[DFT (r2SCAN)] BaCa₃Cu₂ (#6): formation enthalpy = -0.04 eV atom⁻¹